AlMgLa3Se7 (P6_3, no. 173), at 600 K / r²SCAN+rVV10 / median free path (heat carriers) 19 nm / median speed (heat carriers) 2.1 km/s / median lifetime (heat carriers) 7.0 ps
AlGaTeO6 (P4_2nm, no. 102), at 300 K / DFT-r2SCAN / median free path (heat carriers) 88 nm / median speed (heat carriers) 4.4 km/s / median lifetime (heat carriers) 17 ps
X2-Er2SiO5 (C2/c, no. 15), at 300 K / DFT-r2SCAN / median free path (heat carriers) 34 nm / median speed (heat carriers) 2.5 km/s / median lifetime (heat carriers) 13 ps
Al2Ba3P4 (C2/c, no. 15), at 300 K / r²SCAN+rVV10 / median free path (heat carriers) 57 nm / median speed (heat carriers) 2.3 km/s / median lifetime (heat carriers) 20 ps
Pd9Si2 (Pnma, no. 62), at 300 K / DFT-r2SCAN / median free path (heat carriers) 14 nm / median speed (heat carriers) 2.0 km/s / median lifetime (heat carriers) 5.6 ps
CuF3 (R-3c, no. 167), at 300 K / DFT-r2SCAN / median free path (heat carriers) 29 nm / median speed (heat carriers) 3.2 km/s / median lifetime (heat carriers) 7.9 ps
ScCoBa3O6 (R-3c, no. 167), at 300 K / r²SCAN+U / median free path (heat carriers) 27 nm / median speed (heat carriers) 2.9 km/s / median lifetime (heat carriers) 11 ps
FeYO4 (I4_1/amd, no. 141), at 300 K / r²SCAN+U / median free path (heat carriers) 21 nm / median speed (heat carriers) 3.1 km/s / median lifetime (heat carriers) 5.8 ps
SnCa2O4 (Pbam, no. 55), at 600 K / DFT-r2SCAN / median free path (heat carriers) 13 nm / median speed (heat carriers) 3.5 km/s / median lifetime (heat carriers) 3.4 ps
Ga2MnTeO8 (Cmmm, no. 65), at 600 K / r²SCAN+U / median free path (heat carriers) 21 nm / median speed (heat carriers) 4.1 km/s / median lifetime (heat carriers) 4.6 ps
wurtzite CdS (P6_3mc, no. 186), at 300 K / r²SCAN+rVV10 / median free path (heat carriers) 88 nm / median speed (heat carriers) 1.7 km/s / median lifetime (heat carriers) 41 ps
BiAgOF2 (Cmcm, no. 63), at 300 K / DFT-r2SCAN / median free path (heat carriers) 5.5 nm / median speed (heat carriers) 1.7 km/s / median lifetime (heat carriers) 4.1 ps